DFT results

transition-state theory on optB88-vdW//r²SCAN+rVV10 gives MoOF4 adsorbed on model ruthenium native oxide, disordered RuO₂ on Ru(0001), OH density 3.8 per nm² (1.57 nm² cell) (remark: not checked against measurements; a structure isn't fully relaxed; its electronic state is in doubt; one patch of a glass that a learned potential made; the reference surface relaxed to a lower form) a molecular desorption activation energy from the local Arrhenius slope at 250 °C of 1.87 eV, a lg(k_des/s⁻¹), molecular desorption, T = 150 °C of -4.5, a lg(k_des/s⁻¹), molecular desorption, T = 250 °C of -0.2, a lg(k_des/s⁻¹), molecular desorption, T = 350 °C of 2.6 and a lg(k_des/s⁻¹), molecular desorption, T = 450 °C of 4.7.